DFT results

crystal & space group & functional & remark & ΔH$_f$ [eV per atom] \\
\hline
PdAu$_3$Al & C2/m, no. 12 & r²SCAN+D3(BJ)-ATM & doubtful: it includes the strain energy of another functional's geometry & -0.33 \\